Within PBEsol on HSE06 geometries, Ta substituting for Zr next to Ca substituting for Zr in monoclinic ZrO2 (charge 0, spin 1/2, about C1 symmetry, nucleus: Ta with 7 O at 1.85 to 2.27 Å, part of the defect, 4.4 Å from the atom with the most spin) (remark: this charge is never the stable one) is found to have a net spin on the atom (in its Voronoi cell) of -0.001 electrons.